| Compound | Space group | Case | Method | Remark | Isotropic part of the ¹¹⁵In hyperfine interaction [MHz] | Axial hyperfine parameter b for indium-115 (with A∥ = a + 2b) [MHz] |
|---|---|---|---|---|---|---|
| bixbyite In2O3 | - | point defect Y_In, charge +1, spin 1/2, on the In site with 6 O at a mean 2.19 Å, about C2 symmetry, nucleus: In with 5 O at 2.10 to 2.20 Å, 2.53 Å from the atom with the most spin, mean of 2 alike | DD-PBE0 on HSE06 geometries | the isotropic part lacks core polarization | -137 | 1.12 |
| InGaZnO4 | P2/m, monoclinic | N_O-Zn_Ga pair, Ga and Zn ordered in rows, charge +1, spin 1/2, on the O site with 2 Ga and 2 Zn at a mean 1.99 Å, about Cs symmetry, nucleus: In with 5 O at 2.10 to 2.17 Å, 4.1 Å from the atom with the most spin, mean of 2 alike | hybrid DFT (HSE06) | this charge is never the stable one; the isotropic part lacks core polarization | -6.62 | 0.65 |